Simulation summary

LDA predicts that a Sb substitutional on Sn (Sb_Sn) (site 1 of 4) in Sn4GeS4Se [Cm] (1 of 12 replaced) (remark: doubtful: it includes the strain energy of another functional's geometry) has an energy of substitution of 0.97 eV.

PBEsol gives Pd2Mn3Ni2 [Fmm2] (remark: doubtful) an a of 3.748 Å, a cell parameter along the b axis of 3.749 Å, a c of 24.54 Å, a theoretical density of 9.538 g/cm³, a mean NN distance of 2.501 Å and a mean interatomic distance between manganese and its 12 nearest neighbouring atoms of 2.591 Å.

r2SCAN+rVV10 gives a (110)-oriented surface of Nb2WMo [P4/mmm] (9.0 Å thick layer) a vacuum work function of 4.67 eV.

v2-sregTM gives TiVGe [I4/mmm] a density of states within about 0.2 eV of the Fermi energy of 0.554 states/eV per atom.